Calculations on the point defect Ni_i in zincblende GaP (in the lowest form on its migration path) with r2SCAN (remark: not checked against measurements) yield an algebraically smallest eigenvalue of P_ij, the elastic dipole tensor, in the 0 charge state (positive if the crystal expands) of 2.5 eV, a second-largest principal component of the elastic dipole tensor for charge state 0 (positive if the defect expands the lattice) of 2.5 eV and a maximum eigenvalue of the elastic dipole tensor P_ij for q = 0 (positive = expansive) of 4.9 eV. With HSE06, we obtain for the Ti_Zr–Ge_Zr center in m-ZrO2 (in its lowest form at each charge) (remark: not checked against measurements) a min eig(P_ij), elastic dipole tensor, q = -2, E_F − E_VBM = 0 (positive for expansion) of -0.8 eV, an intermediate principal value of the elastic dipole tensor (positive = expansive) for charge state -2, Fermi level at the VBM of 1.9 eV and a largest eigenvalue of the defect force-dipole tensor at charge -2, with the Fermi level at the valence band edge (positive when the defect expands the lattice) of 10.5 eV. With DD-r2SCAN, we obtain for the Zn_Si–In_Si center in Si-I (in its lowest form at each charge) a min eig(P_ij), elastic dipole tensor, q = -1, E_F − E_VBM = 0 (positive for expansion) of -2.3 eV, an intermediate principal value of the elastic dipole tensor (positive = expansive) for charge state -1, Fermi level at the VBM of 13.3 eV and a largest eigenvalue of the defect force-dipole tensor at charge -1, with the Fermi level at the valence band edge (positive when the defect expands the lattice) of 13.3 eV. With DD-r2SCAN, we obtain for C on As's site next to Te on As's site in zinc-blende GaAs (F-43m) (in its lowest form at each charge) an algebraically smallest eigenvalue of P_ij, the elastic dipole tensor, in the 0 charge state (positive if the crystal expands) of -7.3 eV, a second-largest principal component of the elastic dipole tensor for charge state 0 (positive if the defect expands the lattice) of -7.3 eV and a maximum eigenvalue of the elastic dipole tensor P_ij for q = 0 (positive = expansive) of -5.9 eV. Calculations on the H_i–Zn_Al center in sapphire (Al2O3) (in its lowest form at each charge) with HSEsol (remark: the supercell may bias an open shell's anisotropy; not checked against measurements) yield a min eig(P_ij), elastic dipole tensor, q = +2, E_F − E_VBM = 0 (positive for expansion) of 11.5 eV, an intermediate principal value of the elastic dipole tensor (positive = expansive) for charge state +2, Fermi level at the VBM of 13.9 eV and a largest eigenvalue of the defect force-dipole tensor at charge +2, with the Fermi level at the valence band edge (positive when the defect expands the lattice) of 25.9 eV. Calculations on the W_Hf–C_O center in monoclinic HfO2 (in its lowest form at each charge) with DD-r2SCAN (remark: the supercell may bias an open shell's anisotropy; not checked against measurements) yield a min eig(P_ij), elastic dipole tensor, q = -1, E_F − E_VBM = 0 (positive for expansion) of -4.0 eV, an intermediate principal value of the elastic dipole tensor (positive = expansive) for charge state -1, Fermi level at the VBM of 6.4 eV and a largest eigenvalue of the defect force-dipole tensor at charge -1, with the Fermi level at the valence band edge (positive when the defect expands the lattice) of 9.4 eV. With HSE06, we obtain for the S_N–Li_Ga center in wurtzite GaN (in its lowest form at each charge) (remark: not checked against measurements) an algebraically smallest eigenvalue of P_ij, the elastic dipole tensor, in the 0 charge state (positive if the crystal expands) of 11.7 eV, a second-largest principal component of the elastic dipole tensor for charge state 0 (positive if the defect expands the lattice) of 15.7 eV and a maximum eigenvalue of the elastic dipole tensor P_ij for q = 0 (positive = expansive) of 16.9 eV. With DD-r2SCAN, we obtain for the Sc_Si–Ga_Si center in 4H-SiC (in its lowest form at each charge) (remark: the spin is unsure; not checked against measurements) an algebraically smallest eigenvalue of P_ij, the elastic dipole tensor, in the 0 charge state (positive if the crystal expands) of 12.5 eV, a second-largest principal component of the elastic dipole tensor for charge state 0 (positive if the defect expands the lattice) of 22.2 eV and a maximum eigenvalue of the elastic dipole tensor P_ij for q = 0 (positive = expansive) of 22.3 eV. Calculations on the point defect Tc_Ge in rutile GeO2 (in its lowest form at each charge) with DD-r2SCAN (remark: the supercell may bias an open shell's anisotropy; not checked against measurements) yield a min eig(P_ij), elastic dipole tensor, q = +2, E_F − E_VBM = 0 (positive for expansion) of 4.1 eV, an intermediate principal value of the elastic dipole tensor (positive = expansive) for charge state +2, Fermi level at the VBM of 11.1 eV and a largest eigenvalue of the defect force-dipole tensor at charge +2, with the Fermi level at the valence band edge (positive when the defect expands the lattice) of 12.7 eV. With r2SCAN, we obtain for the S_O–Hf_Si center in quartz (SiO2) (P3221, #154) (in its lowest form at each charge) (remark: not checked against measurements) an algebraically smallest eigenvalue of P_ij, the elastic dipole tensor, in the 0 charge state (positive if the crystal expands) of 3.1 eV, a second-largest principal component of the elastic dipole tensor for charge state 0 (positive if the defect expands the lattice) of 9.1 eV and a maximum eigenvalue of the elastic dipole tensor P_ij for q = 0 (positive = expansive) of 16.8 eV. With r2SCAN, we obtain for the point defect Co_i in hafnon (HfSiO4) (in the lowest form on its migration path) (remark: a rival form or path lies close; the supercell may bias an open shell's anisotropy; not checked against measurements) an algebraically smallest eigenvalue of P_ij, the elastic dipole tensor, in the 0 charge state (positive if the crystal expands) of 5.6 eV, a second-largest principal component of the elastic dipole tensor for charge state 0 (positive if the defect expands the lattice) of 9.4 eV and a maximum eigenvalue of the elastic dipole tensor P_ij for q = 0 (positive = expansive) of 16.0 eV. With DD-r2SCAN, we obtain for Re on Ge's site in diamond-cubic Ge (Fd-3m) (in its lowest form at each charge) an algebraically smallest eigenvalue of P_ij, the elastic dipole tensor, in the 0 charge state (positive if the crystal expands) of -0.1 eV, a second-largest principal component of the elastic dipole tensor for charge state 0 (positive if the defect expands the lattice) of -0.1 eV and a maximum eigenvalue of the elastic dipole tensor P_ij for q = 0 (positive = expansive) of 0.9 eV. Calculations on the Mg_Al–Mg_Al center in wurtzite AlN (in its lowest form at each charge) with DD-r2SCAN (remark: not checked against measurements) yield a min eig(P_ij), elastic dipole tensor, q = +1, E_F − E_VBM = 0 (positive for expansion) of 11.3 eV, an intermediate principal value of the elastic dipole tensor (positive = expansive) for charge state +1, Fermi level at the VBM of 15.2 eV and a largest eigenvalue of the defect force-dipole tensor at charge +1, with the Fermi level at the valence band edge (positive when the defect expands the lattice) of 19.9 eV. Calculations on the Sc_Hf–La_Zr center in HfZrO4 (Pc, #7) (an ordered alloy, in its lowest form at each charge) with r2SCAN (remark: not checked against measurements) yield an algebraically smallest eigenvalue of P_ij, the elastic dipole tensor, in the 0 charge state (positive if the crystal expands) of 12.9 eV, a second-largest principal component of the elastic dipole tensor for charge state 0 (positive if the defect expands the lattice) of 16.6 eV and a maximum eigenvalue of the elastic dipole tensor P_ij for q = 0 (positive = expansive) of 22.6 eV. Calculations on the Hf_Y–Ge_Y center in C-type Y2O3 (in its lowest form at each charge) with HSE06 (remark: the supercell may bias an open shell's anisotropy; not checked against measurements) yield a min eig(P_ij), elastic dipole tensor, q = -1, E_F − E_VBM = 0 (positive for expansion) of -5.4 eV, an intermediate principal value of the elastic dipole tensor (positive = expansive) for charge state -1, Fermi level at the VBM of 3.1 eV and a largest eigenvalue of the defect force-dipole tensor at charge -1, with the Fermi level at the valence band edge (positive when the defect expands the lattice) of 4.8 eV. With DD-r2SCAN, we obtain for Ca on Ga's site next to Zn on Ga's site in β-Ga2O3 (C2/m) (in its lowest form at each charge) (remark: the pair may not be bound; not checked against measurements) a min eig(P_ij), elastic dipole tensor, q = -2, E_F − E_VBM = 0 (positive for expansion) of 16.9 eV, an intermediate principal value of the elastic dipole tensor (positive = expansive) for charge state -2, Fermi level at the VBM of 19.3 eV and a largest eigenvalue of the defect force-dipole tensor at charge -2, with the Fermi level at the valence band edge (positive when the defect expands the lattice) of 23.3 eV. With r2SCAN, we obtain for Ag on Ga's site in CuAu-I ordered InGaAs2 (P-4m2) (an ordered alloy, in its lowest form at each charge) (remark: not checked against measurements) a min eig(P_ij), elastic dipole tensor, q = -1, E_F − E_VBM = 0 (positive for expansion) of 0.4 eV, an intermediate principal value of the elastic dipole tensor (positive = expansive) for charge state -1, Fermi level at the VBM of 2.9 eV and a largest eigenvalue of the defect force-dipole tensor at charge -1, with the Fermi level at the valence band edge (positive when the defect expands the lattice) of 2.9 eV.